1. hydroxylated α-Al2O3(0001), with 15.3 bridging OH per nm², reaction O-H* + GeBr4 → O-GeBr3* + HBr (first ligand exchange), 1.37 nm² cell: r2SCAN+rVV10 product bond length r(Ge–O) for the newly formed bond 1.72 Å